DFT results

1. 5-layer stack of WS2 in AbA CaC AbA BaB AcA stacking, stacking sequence read from the bottom up, capital letters denote anions: r2SCAN+rVV10 lattice parameter fixed to that of the isolated monolayer 3.173 angstrom
2. vdW stack of 4 WSe2 monolayers in AbA/BcB/AbA/BaB registry, stacking sequence read from the bottom up, capital letters denote anions: rev-vdW-DF2 (remark: not checked against measurements) lattice parameter fixed to that of the isolated monolayer 3.299 angstrom, binding energy per pair of adjacent layers 22.66 meV/Å², ΔV (top vacuum − bottom vacuum) 0.0 mV, P_2D (out of plane, positive upward) 0.000 pC/m